Computed values

Crystal	Symmetry	Theory	Result
AgCdBeAlS4	#7	HSE06 hybrid DFT	calculated E_gap 3.39 eV
La4AlN5	#36	r²SCAN+rVV10	theoretical density 6.29 g cm⁻³; cohesive energy (E_coh) 6.02 eV atom⁻¹